Simulation summary

According to ωB97X-D3(BJ), gaseous TaF4(NiPr2) (name: (diisopropylamido)tetrafluorotantalum) has a shortest Ta–F bond length (central atom to ligand) of 1.885 Å, a center-to-ligand d_max(Ta–F) of 1.895 Å, a distance between Ta and N of 1.914 Å, a minimum F-Ta-F angle of 85 °, a θ_max(F–Ta–F) of 159 ° and a smallest fluorine–tantalum–nitrogen angle of 100 °.